Simulation summary

crystal; symmetry; case; theory; remark; surface energy [J/m2]
Tl2SeCl4; P4/mmm, #123; (0 0 1) surface plane; r²SCAN; -; 0.14
titanium platinum silicide TiPtSi; Pnma, #62; (1 0 1) surface plane; r²SCAN; -; 2.29
ordered ZnSnAs1.5P0.5; C2, #5; (0 1 0) surface plane; r²SCAN+rVV10; -; 0.95
lanthanum bismuth oxide La2Bi4O9; C2, #5; (1 0 0) surface plane; r²SCAN+rVV10; may be polar; 0.80
lanthanum nickel osmium oxide La2NiOsO6; R-3, #148; (11-20) surface plane; r²SCAN; -; 1.22
calcium yttrium telluride CaY2Te4; P2/m, #10; (1 1 1) surface plane; r²SCAN; -; 0.35
SbAs3Te6; P21/m; (001) surface; r²SCAN+rVV10; -; 0.21
intermetallic Nb7Mo2; Immm, #71; (1 3 0) surface plane; r²SCAN; -; 2.63
ScAlO3; R3c; (11-20) surface; r²SCAN; -; 1.73
BeZnGe2As4; I-4, #82; (2 1 1) surface plane; r²SCAN; -; 0.90
palladium silicide Pd5Si; C2/m, #12; (1 1 -1) surface plane; r²SCAN; -; 1.52
thallium lead zirconium selenide Tl2PbZrSe4; C2/c, #15; (3 1 0) surface plane; r²SCAN+rVV10; -; 0.43